Calculated properties

| crystal | space group | system | theory | isotropic ¹⁷O hyperfine coupling a [MHz] | axial ¹⁷O hyperfine coupling b (A∥ = a + 2b) [MHz] | quadrupole coupling eQVzz/h of ¹⁷O [MHz] | net spin on the atom (in its Voronoi cell) [electrons] |
|---|---|---|---|---|---|---|---|
| monoclinic hafnium(IV) oxide | #14 | vanadium at the hafnium position, charge -1, spin 1, about C1 symmetry, nucleus: O with 2 Hf at 2.02 to 2.08 Å and 1 V at 2.05 Å, 2.05 Å from the atom with the most spin | PBEsol on HSE06 geometries | 4.46 | -1.53 | -1.99 | 0.033 |